Simulation summary

Within rev-vdW-DF2//r²SCAN+rVV10, the reaction MoCl5 → MoCl4* + Cl* at a full inhibitor layer of acetone (bound by acetone → C3H5O* + ½ H2; 4.6 per nm²), less one molecule per cell, on bare Mo(110) (1.54 nm² cell) (remark: not checked against measurements; other bonds change too; the inhibitors move aside, over an unknown barrier) is found to have a reaction energy from the separated reactants to the adsorbed products of -3.73 eV.
Within RPBE//r²SCAN+rVV10, the etch step *Ru + *O → RuO(g) (the Ru is an adatom, and takes O from the terrace) on Ru(0001) with 1.0 O per nm² on its terrace (1.01 nm² cell) (remark: not checked against measurements; its electronic state is in doubt) is found to have a surface reaction energy before product desorption of 0.20 eV and a reaction energy to the adsorbed product in its most stable configuration found of -0.34 eV.
Within rev-vdW-DF2, SiCl2OCH3* → CH3O* + SiCl2* on Si-terminated NbSi2(10-12) (remark: not checked against measurements) is found to have a reaction energy with each species adsorbed separately of 0.14 eV.
Within RPBE//r²SCAN+rVV10, the reaction C6H6 → C6H5* + H* (by C-H scission) on clean copper (111) surface (0.88 nm² periodic slab model) (remark: not checked against measurements) is found to have a reaction energy from the separated reactants to the adsorbed products of 1.63 eV.
N2H4* + Cl* → NH2NH* + HCl* on W(110) was studied in r²SCAN+rVV10//rev-vdW-DF2 (remark: not checked against measurements), where its reaction energy with each species adsorbed separately equals 1.15 eV.
Within ωB97M-V//r²SCAN+rVV10, the reaction C2H3O2* + H2O → AcOH + OH* at a full inhibitor layer of acetic acid (bound by AcOH + OH* → C2H3O2* + H2O; 3.4 per nm²) on amorphous SiO2 film surface with an areal OH density of 4.1/nm² (1.45 nm² periodic slab model) (remark: r2SCAN+rVV10 missed its lab check on layers' densities and losses; one patch of a glass that a learned potential made; the slab has a lower form) is found to have a reaction energy from the separated reactants to the adsorbed products of -0.44 eV, an overall energy change of reaction from isolated reactants to isolated products of 0.18 eV and a reaction energy for desorption of the gaseous product of 0.62 eV.
The reaction N-H* + APTES → N-Si(OEt)2(C3H8N)* + EtOH (APTES = (3-aminopropyl)triethoxysilane) on amorphous Si3N4 with 4.3 NH2 and 4.3 NH per nm² (1.16 nm² cell) was studied in HSE06-D3(BJ)//r²SCAN+rVV10 (remark: not checked against measurements; its edge-sharing tetrahedra may be unusually reactive; one patch of a glass that a learned potential made; the slab has a lower form), where its reaction energy from the separated reactants to the adsorbed products equals -0.73 eV, its overall energy change of reaction from isolated reactants to isolated products equals -0.10 eV, its overall energy change from isolated reactants to isolated products (with annealing of the surface) equals -0.39 eV and its reaction energy for desorption of the gaseous product equals 0.63 eV.
BBB(a) → B2(a) + B(a) on the Ir(111) facet was studied in RPBE//rev-vdW-DF2 (remark: not checked against measurements), where its reaction energy with each species adsorbed separately equals -0.06 eV.
The reaction Si2H5* → SiH2* + SiH3* (decomposition of an adsorbed fragment; the group's SiH3 moves to a surface Si atom that is three or more bonds from its site, and its Si atom bonds to a surface Si atom that is bonded to its site) at neighbouring atoms of two dimers in one row (Si-Si2H5 and Si-H) on (001)-(2×1) surface of Si, clean away from the reaction site (2.36 nm² simulation cell) was studied in RPBE//r²SCAN+rVV10 (remark: not checked against measurements; a bare dimer is flat rather than buckled in some state), where its reaction energy equals -0.57 eV.
the elementary step *Al(acac) → *Al + *acac over Rh(111) (acac: acetylacetonate) was studied in rev-vdW-DF2 (remark: this method puts whole depositions too far uphill), where its reaction energy with each species adsorbed separately equals 1.24 eV.
Within r²SCAN+rVV10//rev-vdW-DF2, the reaction CCCC* → 2 C2* on Al-terminated γ-TiAl(110) (remark: not checked against measurements; the slab's lower magnetic state isn't used) is found to have a reaction energy with each species adsorbed separately of 0.19 eV.
The reaction aniline → C6H6N* + H* (by C-H scission) on clean platinum (111) surface (1.07 nm² periodic slab model) was studied in rev-vdW-DF2//r²SCAN+rVV10 (remark: not checked against measurements; its electronic state is in doubt), where its ΔEr for forming the adsorbed products from the non-interacting reactants, with the surface annealed equals -1.25 eV.
Within HSE06-D3(BJ)//r²SCAN+rVV10, the etch step *Zn + *OH + HF(g) → *Zn-F + H2O(g) (HF turning OH into H2O, with its F going to Zn; once the site has reacted with 1 HF) on bare amorphous InGaZnO4 (1.16 nm² cell) (remark: not checked against measurements; one patch of a glass that a learned potential made; other bonds change too) is found to have a ΔEr from isolated reactants to desorbed products of 0.50 eV, a final-state energy before desorption, relative to the separated reactants of -1.17 eV and a desorption energy of the gaseous reaction product of 1.67 eV.
SiHBr3* dissociation into SiHBr2* and Br* on the Si-terminated C49-TiSi2(021) surface (a < c < b) was studied in rev-vdW-DF2 (remark: not checked against measurements), where its reaction energy with each species adsorbed separately equals -1.45 eV.
Within RPBE//rev-vdW-DF2, CH3CHCHN(CH3)CH3(a) → N(CH3)2(a) + CH3CHCH(a), NiSi(111), Ni/Si termination (remark: not checked against measurements) is found to have a reaction energy with each species adsorbed separately of -1.26 eV.
MoO(NH2)Cl3*-to-MoO(HCl)(NH)Cl2* conversion on Mo/N-terminated beta-Mo2N(001) was studied in RPBE//rev-vdW-DF2 (remark: this method puts whole depositions too far uphill), where its reaction energy with each species adsorbed separately equals 1.33 eV.